Computed values

When an interstitial oxygen atom in NbN (P-6m2) (p(O2) = 1 bar, compound formation neglected) is calculated with r2SCAN+rVV10 on rescaled r2SCAN geometries (remark: not checked against measurements), the log10 of the solubility in O atoms per host atom (100 °C) is -7.0, the log10 of the solubility in O atoms per host atom (400 °C) is -6.3 and the log10 of the solubility in O atoms per host atom (800 °C) is -5.9.